DFT results

[DFT (r2SCAN)] 6R-S₂Ta, atomically thin sheet, 1-layer-thick film (remark: doubtful: it includes the strain energy of another functional's geometry): ΔEf = -1.17 eV atom⁻¹
[MACE-MPA-0 (machine-learned potential)] trigonal BrPV in P3m1, #156 (remark: doubtful: it includes the strain energy of another functional's geometry): ΔEf = -0.41 eV atom⁻¹
[SevenNet-0+D3(BJ) (machine-learned potential)] hexagonal BiClTe in P6₃mc, #186, atomically thin sheet, 1-layer-thick film: ΔEf = -0.59 eV atom⁻¹
[DFT (PBEsol)] valentinite (O₃Sb₂): ΔEf = -1.34 eV atom⁻¹ [measured: formation enthalpy -1417 kJ/mol for Sb4O6 (orthorhombic, single crystal, 298 K)]
[MACE-MPA-0 (machine-learned potential)] orthorhombic ordered AlP₀.₅As₀.₅ in Pmc2₁, #26: ΔEf = -0.55 eV atom⁻¹
[PBE+D3(BJ)] monoclinic BiSb₃Se₂Te₄ in Pm, #6, atomically thin sheet, 1-layer-thick film: ΔEf = -0.11 eV atom⁻¹
[r2SCAN+rVV10] trigonal Ge₂S₅Sb₂ in P-3m1, #164, atomically thin sheet, 1-layer-thick film: ΔEf = -0.25 eV atom⁻¹
[MACE-MPA-0 (machine-learned potential)] orthorhombic Co₂Cu₃ in Immm, #71: ΔEf = 0.09 eV atom⁻¹
[DFT (PBE)] rhombohedral N₂Zr₃ in R-3c, #167: ΔEf = -1.45 eV atom⁻¹
[PET-MAD-S 1.6 (machine-learned potential)] In6PAs5 in Pm: ΔEf = -0.38 eV atom⁻¹
[DFT-LDA] Ba3CaZn2N4 in Amm2: ΔEf = -0.71 eV atom⁻¹
[MACE-MPA-0 (machine-learned potential)] Sc3GaB5Al3N12 in P31m: ΔEf = -0.91 eV atom⁻¹
[DFT (PBEsol)] TiNiSi-type CoMnSi: ΔEf = -0.46 eV atom⁻¹
[PET-OMAD-S (machine-learned potential)] SrZn4Cu in Cmmm: ΔEf = -0.20 eV atom⁻¹
[DFT (PBEsol)] trigonal AlCo₂Si₂ in P-3m1, #164 (remark: doubtful: it includes the strain energy of another functional's geometry): ΔEf = -0.60 eV atom⁻¹
[DFT-LDA] hexagonal HfS₂ in P6₃/mmc, #194, atomically thin sheet, 1-layer-thick film: ΔEf = -1.45 eV atom⁻¹
[DFT (PBEsol)] Mg3Cd2Zn3S8 in Cmm2: ΔEf = -0.98 eV atom⁻¹
[DFT (PBEsol)] trigonal CIn₂S in P3m1, #156: ΔEf = 0.24 eV atom⁻¹
[PBE+D3(BJ)] monoclinic HfS₂Te in P2₁/m, #11: ΔEf = -1.19 eV atom⁻¹
[DFT (PBEsol)] orthorhombic GeO₆Si₂ in C222, #21 (remark: doubtful: it includes the strain energy of another functional's geometry): ΔEf = -2.35 eV atom⁻¹
[PET-OMAD-S (machine-learned potential)] monoclinic Ge₄PbPd₈Sn₃ in Cm, #8: ΔEf = -0.50 eV atom⁻¹
[PET-OMAD-S+D3(BJ) (machine-learned potential)] monoclinic GeP in C2/m, #12, atomically thin sheet, 1-layer-thick film: ΔEf = 0.13 eV atom⁻¹
[DFT (PBE)] orthorhombic AlB₃N₂P₂ in Imm2, #44: ΔEf = -0.27 eV atom⁻¹
[PET-OMat-S (machine-learned potential)] hexagonal Co₂Mg in P6₃/mmc, #194: ΔEf = -0.04 eV atom⁻¹
[PET-OMat-S (machine-learned potential)] cubic NiRu₃Si₈ in Pm-3m, #221: ΔEf = -0.32 eV atom⁻¹
[WC] triclinic ordered In₀.₅Ga₀.₅PN₂O in P1, #1 (remark: doubtful: it includes the strain energy of another functional's geometry): ΔEf = -0.68 eV atom⁻¹
[DFT (r2SCAN)] Cs2PtC2 in P-3m1: ΔEf = -0.23 eV atom⁻¹
[optB88-vdW] Hf2MoWFe8 in P3m1 (remark: doubtful: it includes the strain energy of another functional's geometry): ΔEf = -0.15 eV atom⁻¹
[DFT-LDA] ReS₂Se₂V, atomically thin sheet: ΔEf = -0.78 eV atom⁻¹
[DFT (PBE)] Ba6PbSnO2 in P4/mmm (remark: doubtful: it includes the strain energy of another functional's geometry): ΔEf = -1.36 eV atom⁻¹
[DFT (PBE)] monoclinic Al₅GaPSb₅ in Pm, #6: ΔEf = -0.21 eV atom⁻¹
[DFT-LDA] MoAlSi in P3212 (remark: doubtful: it includes the strain energy of another functional's geometry): ΔEf = -0.45 eV atom⁻¹